Computed values

When N on O's site next to a vacancy of Mg in MgO (Fm-3m) (charge -2, spin 1/2, about C4v symmetry, nucleus: Mg with 5 O at 2.05 to 2.18 Å and 1 N at 2.09 Å, 2.09 Å from the atom with the most spin, mean of 4 alike) is calculated with DD-PBE0 on HSE06 geometries, the ²⁵Mg NQCC is -6.17 MHz and the atomic spin population (Voronoi partitioning) is -0.001 electrons.